When orthorhombic CaMgNH in Imma is calculated with r2SCAN, the ρ is 2.443 g/cm³ and the average nearest-neighbor distance is 2.154 Å.
We ran PBEsol on monoclinic HfNb in P21/m and found that its ρ is 11.59 g/cm³, its average nearest-neighbor distance is 2.833 Å, its cell parameter a is 2.991 Å, its lattice parameter b is 4.637 Å, its lattice parameter c is 5.747 Å and its angle between the a and c axes of the conventional cell is 102.7 degrees.
When rhombohedral InGaO3 in R3m is calculated with PBEsol, the ρ is 6.668 g/cm³, the average nearest-neighbor distance is 1.991 Å, the cell parameter a is 3.317 Å, the lattice parameter c is 18.23 Å and the average distance from the Ga site to its 5 nearest neighbors is 1.938 Å.
When tetragonal ordered HgS0.6Te0.4 in I4/mmm is calculated with LDA, the ρ is 9.820 g/cm³, the average nearest-neighbor distance is 2.666 Å, the cell parameter a is 4.048 Å, the lattice parameter c is 27.95 Å and the average distance from the Hg site to its 6 nearest neighbors is 2.840 Å.
When Sn2Zn3SeTe4 in Cm is calculated with PBEsol, the ρ is 5.870 g/cm³, the average nearest-neighbor distance is 2.622 Å, the cell parameter a is 22.09 Å, the lattice parameter b is 4.188 Å, the lattice parameter c is 6.358 Å and the angle between the a and c axes of the conventional cell is 100.2 degrees.
We ran PBEsol on orthorhombic RuNbO4 in Cmmm and found that its ρ is 6.471 g/cm³, its cell parameter a is 6.497 Å, its lattice parameter b is 6.595 Å and its lattice parameter c is 3.090 Å.
When trigonal TiGeSi2O8 in P3m1 is calculated with r2SCAN, the ρ is 2.161 g/cm³, the average nearest-neighbor distance is 1.661 Å, the cell parameter a is 5.418 Å, the lattice parameter c is 9.208 Å and the average distance from the Ti site to its 4 nearest neighbors is 1.775 Å.
We ran PBE on tetragonal Ca2ZrTiO6 in P4/mmm and found that its ρ is 4.048 g/cm³, its average nearest-neighbor distance is 2.141 Å, its cell parameter a is 5.659 Å, its lattice parameter c is 4.039 Å and its average distance from the Ca site to its 12 nearest neighbors is 2.839 Å.